orthorhombic Y2PdCuAl4 intermetallic in Amm2, no. 38, (010)-oriented surface, 4.2 Å film / HSE06 (remark: doubtful: it includes the strain energy of another functional's geometry) / surface formation energy: 1.5 J/m2
rhombohedral PtAl4Si (platinum aluminum silicide) in R-3m, no. 166, (10-10)-oriented surface, 4.9 Å film / optB88-vdW / near-Fermi-level density of states (DOS, window half-width ≈ 0.2 eV): 0.226 states/eV per atom